Formula, System, Theory, Ionization energy [eV]
potassium chloride, "(110) film, approximately 9 Å thick", HSE06@PBE, 6.88